## HfO2 (Pca21), F on O's site, on the O site with 3 Hf neighbours at a mean 2.10 Å, net spin 1 μB at charge 0 and 0 μB at charge -1, in a metastable form at charge 0
r2SCAN results
remark: one charge is never the lowest (negative U)
generalized coordinate change ΔQ, charge states 0/-1: 5.50 amu^½ Å
largest single-atom relaxation between charge states 0 and -1: 0.47 Å

## β-Si3N4 (P63/m), Ta on Si's site, net spin 1 μB at charge 0 and 0 μB at charge -1
DD-r²SCAN results
remark: the spin is unsure
generalized coordinate change ΔQ, charge states 0/-1: 2.48 amu^½ Å
largest single-atom relaxation between charge states 0 and -1: 0.16 Å

## silicon-I, substitutional Fe dopant (Fe_Si), μ_tot(q = 0) = 4 μB, μ_tot(q = -1) = 5 μB
HISS results
remark: the spin is unsure
generalized coordinate change ΔQ, charge states 0/-1: 0.91 amu^½ Å
largest single-atom relaxation between charge states 0 and -1: 0.06 Å